Calculated properties

Within r²SCAN+rVV10 with HSE06 band edges, the point defect Si$_\text{Ti}$ in 1T-TiS$_{2}$ (Δμ at the growth limit of lowest defect ΔH$_{f}$) is found to have a formation energy with Fermi level at valence band top (charge +2) of 1.30 eV, a formation energy with Fermi level at valence band top (charge +1) of 1.54 eV, a formation energy with Fermi level at valence band top (charge 0) of 0.81 eV, a formation energy with Fermi level at valence band top (charge -1) of 1.49 eV and a formation energy with Fermi level at valence band top (charge -2) of 2.06 eV. F on O's site in NaPrO2 (I41/amd) (in the growth that favours it most) was studied in r²SCAN with HSE06 band edges (remark: further charges may be stable), where its formation energy with Fermi level at valence band top (charge +1) equals -2.81 eV and its formation energy with Fermi level at valence band top (charge -1) equals 6.83 eV.